Relaxed structures from a DFT study of W on Si's site at the Lomer edge dislocation in Si (Fd-3m)

They can include metastable forms and reference structures, such as a clean host or a free molecule. Learned potentials proposed many of the starting structures, and made any amorphous part.

The defect in the dipole's cell (Si559W, charge +2, net moment 0.5 μB), relaxed in r2SCAN:
560
Lattice="19.118 -19.3038 -1.9265 19.1181 19.3038 1.9234 0 0 15.3992" pbc="T T T"
Si 19.129 -17.243 -0.001
Si 21.171 -15.869 -0.002
Si 17.292 -15.842 -0.002
Si 15.882 -11.683 -0.001
Si 19.619 -11.743 -0.002
Si 23.464 -11.736 -0.002
Si 12.115 -11.556 0
Si 25.448 -10.374 -0.001
Si 10.185 -10.286 0
Si 14.039 -10.293 -0.001
Si 17.773 -10.322 -0.002
Si 21.546 -10.349 -0.002
Si 8.276 -6.462 0.001
Si 12.116 -6.464 0
Si 15.823 -6.309 -0.001
Si 19.527 -6.196 -0.001
Si 23.395 -6.168 -0.001
Si 27.354 -6.041 0
Si 31.282 -6.043 0.001
Si 10.196 -5.228 0
Si 6.492 -5.01 0.001
Si 13.9 -5.015 -0.001
Si 17.577 -4.815 -0.001
Si 21.394 -4.809 -0.002
Si 25.293 -4.743 -0.002
Si 33.34 -4.745 -0.001
Si 29.317 -4.582 0.003
Si 9.007 -1.234 0
Si 11.39 -1.235 0.001
Si 5.408 -0.757 0.002
Si 14.986 -0.758 0.001
Si 1.528 -0.702 0.004
Si 18.857 -0.706 0.004
Si 22.713 -0.67 0.011
Si 35.88 -0.663 0.003
Si 31.933 -0.539 0.008
Si 18.822 -18.593 1.923
Si 17.554 -14.492 1.92
Si 21.38 -14.499 1.921
Si 19.512 -13.113 1.921
Si 23.386 -13.139 1.922
Si 15.795 -13.004 1.917
Si 10.193 -9.004 1.924
Si 14.044 -9.01 1.925
Si 17.777 -8.986 1.923
Si 21.548 -8.957 1.923
Si 25.449 -8.938 1.923
Si 29.317 -8.933 1.923
Si 8.262 -7.735 1.925
Si 12.124 -7.739 1.924
Si 15.889 -7.622 1.924
Si 19.624 -7.564 1.924
Si 23.47 -7.572 1.923
Si 27.378 -7.49 1.923
Si 10.196 -3.984 1.925
Si 6.588 -3.711 1.926
Si 13.806 -3.715 1.924
Si 17.385 -3.461 1.924
Si 21.206 -3.44 1.924
Si 25.14 -3.341 1.922
Si 33.464 -3.348 1.924
Si 29.328 -3.105 1.923
Si 8.509 -2.466 1.925
Si 11.884 -2.469 1.925
Si 4.985 -2.089 1.926
Si 15.405 -2.093 1.924
Si 19.196 -2.055 1.925
Si 23.048 -2.027 1.924
Si 35.562 -2.024 1.923
Si 27.032 -1.891 1.924
Si 31.567 -1.901 1.923
W 26.456 1.026 1.926
Si 7.935 1.901 1.925
Si 12.474 1.901 1.925
Si 3.911 2.026 1.925
Si 16.512 2.027 1.925
Si 20.44 2.058 1.925
Si 24.295 2.091 1.925
Si 34.374 2.118 1.923
Si 30.688 2.527 1.924
Si 10.203 3.115 1.925
Si 6.03 3.345 1.924
Si 14.382 3.345 1.925
Si 18.374 3.44 1.925
Si 22.269 3.506 1.925
Si 26.477 3.606 1.923
Si 32.711 3.717 1.923
Si 28.881 3.999 1.923
Si 8.259 7.481 1.925
Si 12.139 7.48 1.925
Si 16.053 7.566 1.925
Si 19.898 7.564 1.925
Si 23.641 7.608 1.925
Si 27.379 7.744 1.924
Si 10.198 8.921 1.925
Si 14.068 8.928 1.925
Si 17.969 8.954 1.925
Si 21.748 8.974 1.925
Si 25.464 9.02 1.924
Si 23.685 13.005 1.925
Si 16.116 13.133 1.926
Si 19.983 13.108 1.926
Si 18.115 14.496 1.926
Si 21.927 14.496 1.925
Si 19.184 -17.251 3.848
Si 21.202 -15.869 3.847
Si 17.367 -15.846 3.846
Si 15.876 -11.689 3.844
Si 19.617 -11.744 3.846
Si 23.463 -11.736 3.847
Si 12.105 -11.565 3.845
Si 25.447 -10.374 3.847
Si 14.032 -10.3 3.846
Si 17.769 -10.326 3.845
Si 21.544 -10.35 3.847
Si 12.116 -6.465 3.849
Si 15.823 -6.31 3.85
Si 19.527 -6.197 3.849
Si 23.396 -6.167 3.847
Si 27.354 -6.04 3.847
Si 31.282 -6.043 3.845
Si 10.196 -5.228 3.85
Si 13.899 -5.016 3.849
Si 17.577 -4.816 3.85
Si 21.394 -4.809 3.849
Si 25.293 -4.742 3.847
Si 33.34 -4.745 3.849
Si 29.317 -4.581 3.843
Si 9.007 -1.233 3.849
Si 11.389 -1.234 3.849
Si 5.408 -0.756 3.85
Si 14.986 -0.758 3.847
Si 1.528 -0.702 3.849
Si 18.857 -0.706 3.845
Si 22.712 -0.672 3.837
Si 35.881 -0.665 3.845
Si 31.932 -0.54 3.84
Si 7.543 0.552 3.849
Si 12.853 0.551 3.85
Si 3.591 0.672 3.849
Si 34.058 0.763 3.847
Si 28.074 1.301 3.792
Si 10.2 4.573 3.85
Si 6.165 4.741 3.849
Si 14.237 4.74 3.849
Si 18.144 4.804 3.848
Si 25.701 4.923 3.77
Si 32.98 5.013 3.838
Si 29.27 5.244 3.833
Si 8.232 6.033 3.849
Si 12.167 6.032 3.849
Si 16.133 6.163 3.848
Si 20.007 6.194 3.845
Si 23.774 6.258 3.819
Si 31.203 6.464 3.84
Si 21.739 10.315 3.848
Si 25.46 10.303 3.849
Si 14.068 10.363 3.85
Si 19.89 11.737 3.85
Si 23.616 11.691 3.849
Si 12.138 11.811 3.85
Si 20.302 17.256 3.849
Si 10.19 -10.277 3.853
Si 8.276 -6.463 3.851
Si 6.492 -5.011 3.85
Si 26.614 -0.586 3.921
Si 16.799 0.671 3.85
Si 20.674 0.71 3.853
Si 24.551 0.719 3.938
Si 30.435 1.228 3.851
Si 21.979 4.827 3.865
Si 27.374 6.503 3.877
Si 17.966 10.345 3.85
Si 16.045 11.73 3.85
Si 18.292 15.868 3.851
Si 22.12 15.852 3.851
Si 23.655 7.591 5.75
Si 18.84 -18.593 5.774
Si 17.569 -14.49 5.772
Si 21.388 -14.498 5.772
Si 19.521 -13.11 5.772
Si 23.39 -13.137 5.772
Si 15.811 -12.997 5.771
Si 10.197 -9 5.778
Si 14.041 -9.015 5.773
Si 17.775 -8.989 5.772
Si 21.547 -8.957 5.772
Si 25.448 -8.938 5.772
Si 29.317 -8.933 5.772
Si 8.261 -7.736 5.776
Si 12.127 -7.737 5.775
Si 15.887 -7.627 5.773
Si 19.622 -7.566 5.773
Si 23.469 -7.572 5.772
Si 27.378 -7.49 5.772
Si 10.198 -3.983 5.774
Si 6.588 -3.711 5.775
Si 13.808 -3.713 5.772
Si 17.392 -3.456 5.772
Si 21.218 -3.434 5.771
Si 25.167 -3.335 5.764
Si 33.466 -3.344 5.772
Si 29.354 -3.138 5.778
Si 8.51 -2.466 5.774
Si 11.886 -2.468 5.774
Si 4.986 -2.088 5.775
Si 15.408 -2.091 5.773
Si 19.204 -2.048 5.773
Si 23.061 -2.014 5.774
Si 35.564 -2.02 5.772
Si 27.117 -1.937 5.82
Si 31.572 -1.891 5.772
Si 7.939 1.9 5.774
Si 12.456 1.899 5.774
Si 3.932 2.024 5.774
Si 16.46 2.023 5.774
Si 20.319 2.053 5.777
Si 24.12 2.128 5.799
Si 34.498 2.095 5.77
Si 27.6 2.439 5.772
Si 30.971 2.47 5.762
Si 10.197 3.113 5.774
Si 6.039 3.345 5.774
Si 14.353 3.344 5.775
Si 18.304 3.436 5.775
Si 22.125 3.461 5.783
Si 25.725 3.741 5.772
Si 32.894 3.716 5.765
Si 29.279 3.982 5.755
Si 8.258 7.48 5.774
Si 12.139 7.479 5.774
Si 16.053 7.565 5.773
Si 19.901 7.56 5.773
Si 27.373 7.774 5.793
Si 10.198 8.921 5.774
Si 14.068 8.928 5.773
Si 17.971 8.952 5.772
Si 21.758 8.962 5.761
Si 25.453 9.031 5.781
Si 23.685 13.003 5.774
Si 16.116 13.133 5.775
Si 19.983 13.108 5.774
Si 18.114 14.496 5.775
Si 21.927 14.496 5.774
Si 19.193 -17.251 7.699
Si 21.208 -15.867 7.698
Si 17.379 -15.844 7.698
Si 15.884 -11.686 7.7
Si 19.621 -11.742 7.698
Si 23.464 -11.735 7.698
Si 12.113 -11.568 7.699
Si 25.447 -10.373 7.698
Si 10.193 -10.283 7.7
Si 14.036 -10.3 7.698
Si 17.774 -10.323 7.699
Si 21.547 -10.347 7.698
Si 8.276 -6.461 7.7
Si 12.12 -6.461 7.699
Si 15.824 -6.311 7.697
Si 19.529 -6.195 7.697
Si 23.398 -6.165 7.694
Si 27.356 -6.043 7.697
Si 31.287 -6.049 7.7
Si 10.197 -5.227 7.699
Si 6.491 -5.01 7.7
Si 13.902 -5.013 7.698
Si 17.579 -4.815 7.697
Si 21.398 -4.806 7.698
Si 25.298 -4.74 7.697
Si 33.341 -4.744 7.698
Si 29.324 -4.591 7.705
Si 9.008 -1.235 7.699
Si 11.389 -1.236 7.699
Si 5.413 -0.758 7.7
Si 14.981 -0.76 7.699
Si 1.539 -0.705 7.7
Si 18.852 -0.708 7.7
Si 22.726 -0.664 7.699
Si 35.901 -0.669 7.698
Si 26.672 -0.539 7.707
Si 31.962 -0.547 7.7
Si 7.546 0.552 7.699
Si 12.848 0.551 7.699
Si 3.599 0.672 7.699
Si 16.791 0.671 7.7
Si 20.664 0.711 7.702
Si 24.534 0.767 7.704
Si 34.09 0.764 7.698
Si 28.135 1.24 7.708
Si 30.506 1.243 7.7
Si 10.197 4.572 7.699
Si 6.167 4.742 7.699
Si 14.226 4.74 7.7
Si 18.121 4.807 7.699
Si 21.934 4.822 7.703
Si 25.613 5.028 7.702
Si 33.003 5.017 7.693
Si 29.296 5.223 7.689
Si 8.232 6.034 7.699
Si 12.161 6.033 7.699
Si 16.119 6.166 7.699
Si 19.983 6.198 7.701
Si 23.689 6.313 7.698
Si 27.39 6.482 7.703
Si 31.215 6.464 7.693
Si 17.966 10.344 7.698
Si 21.741 10.309 7.689
Si 25.454 10.309 7.706
Si 14.066 10.363 7.698
Si 16.045 11.729 7.699
Si 19.891 11.733 7.694
Si 23.611 11.695 7.701
Si 12.136 11.813 7.698
Si 18.293 15.868 7.699
Si 22.119 15.853 7.698
Si 20.303 17.258 7.697
Si 18.84 -18.592 9.624
Si 17.569 -14.49 9.625
Si 21.388 -14.498 9.624
Si 19.522 -13.11 9.624
Si 23.391 -13.137 9.623
Si 15.811 -12.998 9.627
Si 10.197 -8.999 9.623
Si 14.042 -9.015 9.625
Si 17.777 -8.986 9.625
Si 21.549 -8.954 9.624
Si 25.449 -8.938 9.623
Si 29.317 -8.933 9.624
Si 8.262 -7.735 9.624
Si 12.127 -7.736 9.623
Si 15.888 -7.625 9.624
Si 19.625 -7.562 9.624
Si 23.473 -7.567 9.623
Si 27.378 -7.491 9.623
Si 10.198 -3.984 9.624
Si 6.589 -3.711 9.625
Si 13.808 -3.714 9.624
Si 17.389 -3.459 9.623
Si 21.217 -3.435 9.623
Si 25.166 -3.342 9.623
Si 33.467 -3.347 9.623
Si 29.327 -3.12 9.623
Si 8.51 -2.467 9.624
Si 11.887 -2.469 9.625
Si 4.987 -2.089 9.625
Si 15.406 -2.092 9.624
Si 19.201 -2.053 9.624
Si 23.062 -2.021 9.623
Si 35.568 -2.023 9.623
Si 27.071 -1.91 9.623
Si 31.572 -1.899 9.623
Si 7.94 1.9 9.625
Si 12.453 1.899 9.625
Si 3.936 2.024 9.625
Si 16.456 2.024 9.624
Si 20.313 2.056 9.624
Si 24.109 2.101 9.625
Si 34.513 2.097 9.623
Si 27.621 2.475 9.625
Si 30.996 2.478 9.625
Si 10.197 3.113 9.625
Si 6.042 3.345 9.624
Si 14.35 3.344 9.625
Si 18.298 3.438 9.625
Si 22.123 3.461 9.625
Si 25.706 3.723 9.624
Si 32.914 3.722 9.623
Si 29.306 3.993 9.624
Si 8.258 7.481 9.624
Si 12.136 7.48 9.625
Si 16.046 7.567 9.624
Si 19.886 7.567 9.625
Si 23.618 7.626 9.625
Si 27.382 7.756 9.624
Si 10.197 8.922 9.624
Si 14.064 8.929 9.624
Si 17.962 8.957 9.626
Si 21.731 8.987 9.625
Si 25.456 9.018 9.624
Si 23.68 13.008 9.624
Si 16.117 13.132 9.624
Si 19.986 13.101 9.624
Si 18.118 14.492 9.624
Si 21.924 14.499 9.624
Si 21.202 -15.868 11.548
Si 17.367 -15.846 11.549
Si 19.618 -11.743 11.549
Si 23.463 -11.736 11.549
Si 25.447 -10.373 11.549
Si 10.19 -10.277 11.547
Si 21.545 -10.348 11.548
Si 8.277 -6.462 11.55
Si 15.825 -6.308 11.548
Si 19.53 -6.193 11.55
Si 27.356 -6.043 11.548
Si 31.286 -6.048 11.546
Si 10.197 -5.228 11.549
Si 13.901 -5.015 11.55
Si 17.58 -4.813 11.549
Si 21.398 -4.805 11.549
Si 25.298 -4.74 11.547
Si 29.324 -4.591 11.541
Si 9.008 -1.235 11.549
Si 11.389 -1.236 11.55
Si 14.982 -0.76 11.549
Si 18.852 -0.709 11.548
Si 22.726 -0.664 11.549
Si 35.901 -0.669 11.548
Si 26.673 -0.539 11.542
Si 31.962 -0.547 11.546
Si 7.546 0.552 11.55
Si 12.848 0.551 11.55
Si 3.599 0.672 11.55
Si 16.791 0.672 11.549
Si 20.663 0.71 11.546
Si 24.535 0.766 11.544
Si 34.09 0.764 11.547
Si 28.134 1.24 11.543
Si 30.506 1.243 11.55
Si 6.167 4.742 11.55
Si 18.121 4.808 11.55
Si 21.935 4.821 11.546
Si 25.614 5.029 11.546
Si 19.984 6.198 11.549
Si 27.391 6.482 11.545
Si 25.454 10.31 11.543
Si 23.611 11.696 11.547
Si 18.296 15.866 11.549
Si 20.305 17.257 11.549
Si 19.184 -17.251 11.55
Si 15.877 -11.688 11.553
Si 12.106 -11.564 11.554
Si 14.032 -10.3 11.552
Si 17.77 -10.325 11.55
Si 12.118 -6.464 11.55
Si 23.398 -6.165 11.552
Si 6.492 -5.01 11.55
Si 33.34 -4.743 11.55
Si 5.413 -0.758 11.551
Si 1.539 -0.705 11.552
Si 10.197 4.573 11.55
Si 14.226 4.741 11.55
Si 33.002 5.016 11.554
Si 29.297 5.225 11.558
Si 8.232 6.034 11.55
Si 12.161 6.034 11.55
Si 16.118 6.166 11.55
Si 23.689 6.313 11.551
Si 31.216 6.465 11.553
Si 17.965 10.345 11.552
Si 21.74 10.31 11.561
Si 14.069 10.361 11.551
Si 16.044 11.732 11.552
Si 19.891 11.735 11.556
Si 12.14 11.808 11.55
Si 22.121 15.852 11.551
Si 27.115 -1.941 13.427
Si 24.12 2.127 13.449
Si 18.823 -18.593 13.474
Si 17.554 -14.491 13.476
Si 21.38 -14.499 13.474
Si 19.513 -13.112 13.474
Si 23.386 -13.139 13.474
Si 15.796 -13.003 13.48
Si 10.194 -9.004 13.476
Si 14.044 -9.01 13.473
Si 17.777 -8.985 13.473
Si 21.548 -8.957 13.473
Si 25.449 -8.938 13.474
Si 29.317 -8.932 13.474
Si 8.262 -7.735 13.474
Si 12.124 -7.739 13.475
Si 15.889 -7.622 13.473
Si 19.624 -7.564 13.473
Si 23.47 -7.572 13.474
Si 27.378 -7.49 13.474
Si 10.198 -3.984 13.474
Si 6.589 -3.71 13.476
Si 13.808 -3.713 13.475
Si 17.391 -3.456 13.475
Si 21.218 -3.434 13.476
Si 25.165 -3.337 13.48
Si 33.465 -3.343 13.476
Si 29.353 -3.138 13.468
Si 8.51 -2.466 13.474
Si 11.886 -2.468 13.475
Si 4.986 -2.088 13.476
Si 15.408 -2.091 13.475
Si 19.204 -2.048 13.475
Si 23.061 -2.014 13.474
Si 35.563 -2.018 13.475
Si 31.571 -1.89 13.475
Si 7.939 1.9 13.475
Si 12.456 1.899 13.475
Si 3.932 2.024 13.475
Si 16.46 2.023 13.474
Si 20.319 2.053 13.471
Si 34.499 2.095 13.475
Si 27.602 2.441 13.478
Si 30.97 2.47 13.487
Si 10.197 3.113 13.475
Si 6.039 3.345 13.474
Si 14.353 3.344 13.475
Si 18.304 3.436 13.474
Si 22.126 3.461 13.467
Si 25.725 3.741 13.476
Si 32.894 3.715 13.481
Si 29.279 3.984 13.491
Si 8.258 7.481 13.475
Si 12.139 7.48 13.476
Si 16.053 7.566 13.477
Si 19.901 7.56 13.477
Si 23.654 7.592 13.499
Si 27.373 7.775 13.455
Si 10.198 8.921 13.476
Si 14.068 8.928 13.477
Si 17.971 8.953 13.478
Si 21.757 8.963 13.489
Si 25.453 9.032 13.466
Si 23.685 13.004 13.476
Si 16.116 13.135 13.477
Si 19.982 13.109 13.478
Si 18.114 14.498 13.477
Si 21.927 14.497 13.476
Si 26.62 -0.583 15.321
Si 24.554 0.719 15.309
Si 7.543 0.552 15.4
Si 12.853 0.55 15.399
Si 3.591 0.672 15.4
Si 16.8 0.671 15.398
Si 20.674 0.71 15.395
Si 34.059 0.763 15.398
Si 30.434 1.227 15.398
Si 10.2 4.573 15.4
Si 6.164 4.742 15.4
Si 14.237 4.74 15.401
Si 18.144 4.804 15.401
Si 21.979 4.827 15.385
Si 32.98 5.013 15.408
Si 29.27 5.244 15.413
Si 8.232 6.033 15.4
Si 12.167 6.032 15.401
Si 16.133 6.163 15.402
Si 20.006 6.194 15.404
Si 23.774 6.259 15.43
Si 27.374 6.503 15.37
Si 31.204 6.464 15.406
Si 17.966 10.345 15.4
Si 21.739 10.316 15.402
Si 25.46 10.303 15.399
Si 14.067 10.364 15.401
Si 16.045 11.73 15.4
Si 19.889 11.738 15.401
Si 23.616 11.692 15.4
Si 12.136 11.813 15.401
Si 18.292 15.871 15.403
Si 22.12 15.853 15.401
Si 20.303 17.258 15.4
Si 28.077 1.298 15.455
Si 25.7 4.924 15.476
